IrAl2 [Fm-3m]
functional: rev-vdW-DF2
ΔE_f: -0.7 eV per atom

rhombohedral FeZn3 [R-3m]
functional: DFT-r2SCAN
density ρ: 7.98 g/cm^3
energy relative to competing phases: 26 meV atom⁻¹
cohesive energy E_c: 2.27 eV per atom
D(E_F): 0.19 per eV per atom

rhombohedral MgNbO3 [R-3], (0001) facet
functional: DFT-r2SCAN
surface energy per unit area: 1.2 J m⁻²

triclinic Li3Ni7TiO11 [P1], (01-1) facet
functional: DFT-r2SCAN
remark: may be polar
surface energy per unit area: 1.4 J m⁻²

hexagonal Ti2NbB6 [P6/mmm], spin-orbit: if heavy
functional: phonons alone in r²SCAN, at 300 K
phonon-limited electrical resistivity at 300 K (r2SCAN, including any spin-orbit correction): 5.55 uOhm cm
electron λ_mfp (300 K, r2SCAN, any SOC correction applied): 18.7 nm

cubic TiRu2Be [Fm-3m]
functional: DFT-r2SCAN
V/N: 13 A^3/atom

V6ON5 [P-62m]
functional: DFT-r2SCAN
V/N: 9 A^3/atom

Cs2Zn3SnTe6 [C2/c]
functional: r²SCAN+rVV10
net magnetization: 0.0 μB/atom

NaMnInF6 [P42nm]
functional: Boltzmann equation in r²SCAN+U
remark: without scattering by spins
κ_lat anisotropy ratio (max/min) at 300 K from BTE calculations using r2SCAN with a Hubbard U correction: 1.05
smallest principal value of the lattice thermal conductivity tensor at 300 K from the Boltzmann transport equation with r²SCAN+U: 3.25 W/(m·K)
mean phonon thermal conductivity κ_ph at 300 K calculated using r2SCAN with a Hubbard U correction: 3.30 W/(m·K)

hexagonal BN [P63/mmc], carriers: holes
functional: PBEsol, with HSE06's band energies
hole mobility μ_h along the most favorable axis, calculated with full matrix elements: 190 cm² V⁻¹ s⁻¹
basal-plane hole mobility (tetragonal, trigonal or hexagonal crystal): 190 cm² V⁻¹ s⁻¹
hole mobility μ_h along the tetragonal, trigonal or hexagonal c axis: 4 cm² V⁻¹ s⁻¹
hole weighted mobility μ_w (mobility × DOS mass^(3/2)): 2000 cm² V⁻¹ s⁻¹
τ_m (holes): 85 fs
magnitude of the Seebeck coefficient at a hole concentration of 10¹⁸ cm⁻³ in that model: 680 μV K⁻¹

monoclinic KVCl6 [C2/c]
functional: DFT-r2SCAN
bulk modulus B: 13 GPa

monoclinic TlInGaI3 [P21/m], gap: HSE06, wavelength: 589, thickness: 500
functional: r²SCAN with independent particles and HSE06's gap, at long wavelengths
zero-frequency IPA refractive index n(0): 2.77
IPA birefringence Δn(0) in the static limit: 0.082